Calculated properties

An O atom (in C6H15O3Si; bonded to C and Si) of reacted Si(OEt)4 (split into C6H15O3Si (on Al and Ru) and C2H5O (on Al and Ru)) on clean RuAl(110) surface (adsorption density 1.00 nm⁻²) was studied in r2SCAN+rVV10 (remark: other products may be lower), where its bond length O-C equals 1.43 Å, its bond length O-Si equals 1.66 Å and its height above the adsorbate-free surface's top heavy atom equals 3.5 Å.
Within DFT-r2SCAN, an O atom (bonded to 3 Ga; 3.10 Å from the defect) at interstitial H (charge -1; as H on metal; nearest metals Ga at 1.8 Å, In at 2.0 Å, Ga at 2.9 Å, In at 2.9 Å and In at 3.0 Å) in amorphous-phase InGaZnO4 (remark: not checked against measurements; a learned potential made the glass; usually not the lowest form at this charge; without the cell's charged background, about 0.2 eV higher per unit of positive charge; with the core hole its sign may differ) is found to have an initial-state O 1s binding-energy shift (relative to its element's mean in the defect-free film) of 0.27 eV and an initial-state O 1s binding-energy shift (relative to the same atom without the defect) of -0.03 eV.